Simulation summary

We ran WC on cubic WRu₂In (#225) and found that its computed energy gap is 0.00 eV.
We ran HSE06@PBE on rock-salt strontium sulfide and found that its computed energy gap is 3.48 eV. In experiments on it, the band gap is 4.3 eV (face-centred cubic).